Simulation summary

a-InGaZnO4 (6.9 OH/nm²), surface O atom (bonded to 2 H and 2 Zn; donating an H bond to F, donating an H bond to O; 0.1 Å below the adsorbate-free surface's top heavy atom) beside intact adsorbed MoF6, coverage 0.86 × 10¹⁴ cm⁻² | r²SCAN on r²SCAN+rVV10 geometries (remark: one small patch, and a learned potential made the glass; the surface is metastable, as it has a lower form; at best metastable, as a reacted form is lower; a bond of the surface opens) | net Bader charge of the oxygen atom in the ground state -1.35 e | Bader charge of O with the core hole (hole charge included) -1.09 e
alpha-quartz SiO2 (P3221), N–S complex (N_O–S_O), charge state +1 | r2SCAN | Bader charge on a single O atom at 4.5 Å from the defect centre -1.60 e
clean Mo(110) surface, O atom (in C4O4W; bonded to C, and to 2 Mo of the surface) of the adsorbed product of the step W(CO)5* → W(CO)4* + CO* (earlier: W(CO)6 dissociates at its bond to CO), coverage 0.89 × 10¹⁴ cm⁻² | r²SCAN on r²SCAN+rVV10 geometries (remark: the product may have lower forms) | net Bader charge of the oxygen atom in the ground state -1.13 e | Bader charge of O with the core hole (hole charge included) -0.75 e | adsorbate Bader electron gain in the core-hole state (overstates charge transfer) 0.83
Ru(0001) slab with H adatoms in threefold fcc sites at full monolayer coverage, O atom (bonded to 2 O, and to Ru of the surface) of intact adsorbed O3, coverage 0.99 × 10¹⁴ cm⁻² | r²SCAN on r²SCAN+rVV10 geometries (remark: at best metastable, as a reacted form is lower; a bond of the surface opens) | net Bader charge of the oxygen atom in the ground state -0.10 e | Bader charge of O with the core hole (hole charge included) -0.09 e | adsorbate Bader electron gain in the core-hole state (overstates charge transfer) 0.79